## bixbyite indium sesquioxide, substitutional iridium on the indium site, charge +3, spin 3/2, on the In site with 6 O at a mean 2.18 Å, about S6 symmetry, nucleus: In with 6 O at 2.11 to 2.27 Å, 3.88 Å from the atom with the most spin, mean of 6 alike
HSE06 results
remark: the isotropic part lacks core polarization
principal ¹¹⁵In hyperfine value (smallest in size): -6.17 MHz
principal ¹¹⁵In hyperfine value (middle in size): -7.77 MHz
principal ¹¹⁵In hyperfine value (largest in size): -7.94 MHz